Simulation summary

Fe5Ni3 (space group C2), -3% uniaxial strain along [010] | PBEsol | mean density of states in a window of roughly ±0.2 eV centred on E_F 0.894 states/eV per atom | spin polarization around the Fermi energy -32.88 % | maximum spin magnetic moment on a single atom 2.530 μB | strain energy 5.058 meV atom⁻¹ | uniaxial normal stress (compression negative) -4.724 GPa
hexagonal diamond Sn (space group P63/mmc), -3% biaxial strain in the (11-20) plane | PBE | mean density of states in a window of roughly ±0.2 eV centred on E_F 0.069 states/eV per atom | strain energy 16.41 meV atom⁻¹ | ⟨σ_∥⟩ (tension positive) -2.387 GPa
hcp Cu (space group P63/mmc) | r²SCAN | mean density of states in a window of roughly ±0.2 eV centred on E_F 0.299 states/eV per atom
Ta₂NbCN₂ (space group Pm), (100) biaxial strain, ε_∥ = +3%, ε_⊥ = 0 | RPBE | mean density of states in a window of roughly ±0.2 eV centred on E_F 0.239 states/eV per atom
ordered Zr₀.₅Hf₀.₅Se₂ (space group P4/mmm) | r²SCAN (remark: doubtful) | mean density of states in a window of roughly ±0.2 eV centred on E_F 0.208 states/eV per atom
CuFeCl4, sheet, +1% biaxial strain in its plane | PBEsol | mean density of states in a window of roughly ±0.2 eV centred on E_F 0.529 states/eV per atom | spin polarization around the Fermi energy -94.34 % | maximum spin magnetic moment on a single atom 3.620 μB | strain energy 0.528 meV atom⁻¹ | average in-plane stress σ_2D (+ tensile, − compressive) 0.459 N/m
NaFeSn (space group P6₃/mmc) | RPBE (remark: not the ground state) | mean density of states in a window of roughly ±0.2 eV centred on E_F 1.200 states/eV per atom | spin polarization around the Fermi energy -71.15 % | maximum spin magnetic moment on a single atom 2.720 μB
Zn₂Al₅ (space group C2/m), under biaxial strain of +1.5% in the (001) plane | r²SCAN | mean density of states in a window of roughly ±0.2 eV centred on E_F 0.343 states/eV per atom | ⟨σ_∥⟩ (tension positive) 2.312 GPa
Zr₃CN (space group R3̄), ε_[0001] = +0.8%, uniaxial | r2SCAN+SOC | mean density of states in a window of roughly ±0.2 eV centred on E_F 0.687 states/eV per atom
Zr3Ag (space group Pm-3m) | r²SCAN | mean density of states in a window of roughly ±0.2 eV centred on E_F 1.330 states/eV per atom | mean carrier speed at the Fermi energy 2.710 10⁵ m/s
Hf₂P₃I₃ (space group Pm) | MS2 | mean density of states in a window of roughly ±0.2 eV centred on E_F 0.174 states/eV per atom
AuGaSSe (space group Cm), +1% biaxial strain in the (001) plane | PBE+D4 (remark: doubtful) | mean density of states in a window of roughly ±0.2 eV centred on E_F 0.138 states/eV per atom
FeNiB2 (space group Pmc21), +0.75% shear strain between [001] and [010] | PBE (remark: doubtful) | mean density of states in a window of roughly ±0.2 eV centred on E_F 0.215 states/eV per atom
Ti₂CN (space group Pmm2), uniaxially strained by +1.6% along [010], zero transverse strain | PBEsol | mean density of states in a window of roughly ±0.2 eV centred on E_F 0.757 states/eV per atom | mean carrier speed at the Fermi energy 2.257 10⁵ m/s | strain energy 3.568 meV atom⁻¹ | uniaxial normal stress (compression negative) 6.944 GPa
FeNiP₂Br₂ (space group Pm), 9 GPa | PBEsol | mean density of states in a window of roughly ±0.2 eV centred on E_F 0.538 states/eV per atom
bcc Au | r2SCAN+rVV10 | mean density of states in a window of roughly ±0.2 eV centred on E_F 0.270 states/eV per atom | C11 153.0 GPa | C12 162.6 GPa | C44 60.51 GPa
Pd2GeSi (space group P21/m), -1.2% biaxial strain in the (001) plane | optB88-vdW | mean density of states in a window of roughly ±0.2 eV centred on E_F 0.263 states/eV per atom
MnFe3N (space group Pm-3m) | WC | mean density of states in a window of roughly ±0.2 eV centred on E_F 1.413 states/eV per atom | spin polarization around the Fermi energy -14.69 % | maximum spin magnetic moment on a single atom 3.433 μB
PtNi₃Ge₂Si₂ (space group Pm), under biaxial strain of +2.4% in the (100) plane | AM05 | mean density of states in a window of roughly ±0.2 eV centred on E_F 0.337 states/eV per atom | strain energy 10.90 meV atom⁻¹ | ⟨σ_∥⟩ (tension positive) 4.985 GPa
ZrNbSi₂ (space group Pmmm), 7.5 GPa | PBEsol | mean density of states in a window of roughly ±0.2 eV centred on E_F 0.544 states/eV per atom
KCaWNbO6 (space group F-43m), at 7.5 GPa | PBEsol | mean density of states in a window of roughly ±0.2 eV centred on E_F 0.224 states/eV per atom
AgHgClBr (space group P3m1) | PBE | mean density of states in a window of roughly ±0.2 eV centred on E_F 0.856 states/eV per atom | mean carrier speed at the Fermi energy 1.566 10⁵ m/s
HFeS₂ (space group Cmcm), 6 GPa | LDA (remark: doubtful) | mean density of states in a window of roughly ±0.2 eV centred on E_F 0.713 states/eV per atom
SnSi4Ge5 (space group R3m), -0.5% biaxial strain in the (10-10) plane | PBEsol | mean density of states in a window of roughly ±0.2 eV centred on E_F 0.070 states/eV per atom | strain energy 0.610 meV atom⁻¹ | ⟨σ_∥⟩ (tension positive) -0.776 GPa
Ti3VWC5 (space group R3m) | SCAN | mean density of states in a window of roughly ±0.2 eV centred on E_F 0.306 states/eV per atom
PdNiGe₂ (space group Pmn2₁), under biaxial strain of -0.8% in the (010) plane | PBE | mean density of states in a window of roughly ±0.2 eV centred on E_F 0.291 states/eV per atom | strain energy 1.033 meV atom⁻¹ | ⟨σ_∥⟩ (tension positive) -1.020 GPa
SrZnRuO4 (space group I4mm) | PBEsol | mean density of states in a window of roughly ±0.2 eV centred on E_F 0.462 states/eV per atom
TaNb₂C₃ (space group Immm), +3% [010]/[100] shear strain | PBE | mean density of states in a window of roughly ±0.2 eV centred on E_F 0.338 states/eV per atom | strain energy 5.223 meV atom⁻¹ | τ_shear 5.056 GPa
GaAl₂ (space group P3̄m1), ε_[0001] = +1.5%, uniaxial | PBE | mean density of states in a window of roughly ±0.2 eV centred on E_F 0.385 states/eV per atom | mean carrier speed at the Fermi energy 14.46 10⁵ m/s | strain energy 1.449 meV atom⁻¹ | uniaxial normal stress (compression negative) 1.887 GPa
NiAu₇ (space group Fm3̄m) | WC (remark: doubtful) | mean density of states in a window of roughly ±0.2 eV centred on E_F 0.389 states/eV per atom
FeNi₇ (space group Cmmm), ε_[001] = -1.2%, uniaxial | PBEsol | mean density of states in a window of roughly ±0.2 eV centred on E_F 1.253 states/eV per atom | spin polarization around the Fermi energy -72.92 % | maximum spin magnetic moment on a single atom 2.736 μB | strain energy 1.494 meV atom⁻¹ | uniaxial normal stress (compression negative) -3.759 GPa
SrZrNi₂Ga₂ (space group Imm2), 0.5 GPa | PBE | mean density of states in a window of roughly ±0.2 eV centred on E_F 0.740 states/eV per atom